Q: What does r²SCAN+rVV10 with HSE06 band edges give for Ho on Ga's site in Ga4SnSb2Se in I-42m (in the growth that favours it most)?
A: The formation energy with Fermi level in mid gap is 2.86 eV.

Q: What does DFT-r2SCAN give for a configurationally random alloy of Ta0.75Sc0.25B2 in P6/mmm?
A: The volume is 9.2 Å³ per atom.

Task: estimate the r²SCAN+rVV10 result for a dilute W dopant in SrCuBi in P63/mmc (remark: it replaces Cu).
Answer: heat of solution at saturation 4.21 eV, change of volume 13.8 Å³ per solute atom and solute moment 2.5 μB

Task: estimate the DFT-r2SCAN result for RuIn3(111) in P42/mnm (top layer In, then 2 In, from the bulk band edges).
Answer: ionization potential 4.40 eV